## the aqueous cleavage of the Si-O bond of Si(OH)3-OSi(CH3)3 (a cluster model of a silylated oxide or low-k film) by water, 3 further explicit waters, in pure water, associative path
ωB97M-V/SMD//B3LYP-D4 results
remark: this method missed its lab check; the change with temperature is unreliable
Gibbs free energy barrier at 80 °C (largest rise from the reactants or any preceding minimum): 110.3 kJ/mol
common logarithm of the transition-state theory (TST) rate per bond per second in pure water at 80 °C: -3.5
Gibbs free energy barrier at 160 °C (largest rise from the reactants or any preceding minimum): 127.0 kJ/mol
common logarithm of the transition-state theory (TST) rate per bond per second in pure water at 160 °C: -2.4

## zinc-blende GaAs [F-43m], interstitial W, charge +2, spin 1, about C3v symmetry, nucleus: As with 4 Ga at 2.46 to 2.55 Å and 1 W at 2.85 Å, 2.85 Å from the atom with the most spin, mean of 3 alike
r2SCAN on HSE06 geometries results
arsenic-75 quadrupolar coupling constant C$_Q$: 59.2 MHz
∫(ρ↑ − ρ↓) dV over the atom's Voronoi cell: 0.022 electrons

## Σ9 (221)/[1$\bar{1}$0] symmetric tilt grain boundary in face-centred cubic Cu, pulled along its normal at 0 K with the lateral lattice held, 80-site bicrystal 5.1 Å across at its narrowest with boundaries 12 Å apart, 450 eV cutoff, strain counted from the clean bicrystal's length, tension positive
RPBE results
normal stress at 0% strain: -0.2 GPa
normal stress at 3% strain: 4.2 GPa
normal stress at 6% strain: 7.5 GPa
normal stress at 9% strain: 10.1 GPa
normal stress at 12% strain: 11.9 GPa
normal stress at 12.75% strain: 8.9 GPa

## amorphous In-Ga-O with In:Ga = 1:5, O atom (of a hydroxyl; neighbours Ga at 2.10 Å (which has 6 O), In at 2.13 Å (6 O), In at 2.33 Å (5 O); H at 0.980 Å; 0.98 Å from the defect) at interstitial H (charge +1; as a hydroxyl; nearest metals Ga at 2.3 Å, In at 2.4 Å, Ga at 2.5 Å, In at 2.7 Å and Ga at 2.8 Å)
r2SCAN with a full core hole results
remark: such values missed their lab check; a learned potential made the glass
O K-edge XAS onset shift vs. the same atom in the defect-free structure: 2.20 eV
O K-edge absorption centroid shift relative to the same atom without the defect: 0.85 eV

## aqueous cleavage of the Si-O bond of Si(C(CH$_3$)$_3$)(OH)$_2$-OSiH$_3$ (a cluster model of a low-k film or a silane's monolayer) by H$_3$PO$_4$, 3 further explicit waters, etchant at 1 mol/L, associative path
r2SCAN-D4/SMD//B3LYP-D4 results
remark: this method missed its lab check
Gibbs free energy barrier at 25 °C (largest rise from the reactants or any preceding minimum): 95.1 kJ/mol
log10 of the pseudo-first-order Eyring rate constant per bond in s⁻¹ at 25 °C and 1 mol/L etchant: -3.9

## Sn at the coincidence interface of Ir(111) with O-terminated α-quartz SiO2(0001), one solute atom per 0.83 nm², matched at 13:4 surface cells, rotated by 13.9°, SiO2 strained by -0.4% and -0.4%
RPBE results
remark: the same calculation in r2SCAN missed its lab check; an idealized interface, with no sites tried inside the SiO2; the partner has distorted; the fracture surfaces are metastable; the bare oxygen-rich face may have a lower form
free-surface minus interface segregation energy per solute atom (Rice-Wang, negative = embrittling), with the solute on the Ir fracture surface: -0.06 eV

## gas-phase abstraction WH2Cp2 + CF3 → WHCp2 + CHF3
r2SCAN-D4//ωB97X-D3(BJ) results
remark: the same calculation in ωB97M-V missed its lab check on transition metals' reaction enthalpies; strong spin-orbit coupling is left out
reaction enthalpy ΔH$_r$ (298 K): -119.5 kJ/mol

## Ge–Si bond cleavage in GeH$_2$(SiH$_3$)-SiH$_3$ (a cluster model of SiGe) by HF$_2$⁻ in aqueous solution, 2 further explicit waters, etchant at 1 mol/L, direct path with no adduct
ωB97M-V/SMD//B3LYP-D4 results
remark: this method missed its lab check
Gibbs free energy of association of the separated reactants into the reactant complex at 25 °C: 26.7 kJ/mol
free-energy barrier from the separated reactants for Ge–F bond formation and Ge–Si bond cleavage with hydrogen transfer at 25 °C: 155.5 kJ/mol
ΔG$_{PC}$ relative to isolated reactants (T = 25 °C): 11.8 kJ/mol

## non-crystalline InGaZnO$_4$, Ga atom (bonded to 4 O; 2.93 Å from the defect) at an O vacancy holding one H (charge -1; as H on metal; the missing O was bonded to 1 In, 1 Ga and 1 Zn; nearest metals Zn at 1.7 Å, In at 1.9 Å, Ga at 2.3 Å, Ga at 2.6 Å and Ga at 3.1 Å)
DFT (r2SCAN) results
remark: such values missed their lab check; a learned potential made the glass; it may ionize in a larger cell; metals trap two of the electrons, and in HSE06 such forms are almost never as stable as charge +1
C_Q(⁷¹Ga): -21.1 MHz
asymmetry parameter of the nuclear quadrupole interaction: 0.65

## gaseous Rh(acac), name: (acetylacetonato)rhodium
G0W0@ωB97X-D3(BJ)//ωB97X-D3(BJ) results
remark: not checked against measurements; a ground state's spin is unsure; spin-contaminated
ionization energy of occupied level 19, counted from the highest, degenerate levels grouped: 23.8 eV
ionization energy of occupied level 20, counted from the highest, degenerate levels grouped: 24.5 eV
ionization energy of occupied level 21, counted from the highest, degenerate levels grouped: 31.4 eV

## bare (0001)-oriented β-Si$_3$N$_4$ surface, band of the antisymmetric C-H stretch of CH3 bonded to Si (the lower in wavenumber of 2 such; one mode per cell) at the reacting site after the step SiMe3(NMe2) → SiMe3* + NMe2*, 1.5 nm² cell
DFT (PBEsol) results
remark: not checked against measurements; the product may have lower forms; rough, from few k-points
IR band intensity per simulation cell (sum over both field directions parallel to the surface): 6.1 km/mol

## SiH$_2$F$_2$* ⟶ SiHF$_2$* + H* on the Si-terminated ZrSi$_2$(021) surface (c < a < b)
RPBE//rev-vdW-DF2 results
remark: DFT didn't follow the whole path; the reactant is unbound in this method, so this means little
forward barrier E$_a$,fwd, referenced to the adsorbed reactant: 0.28 eV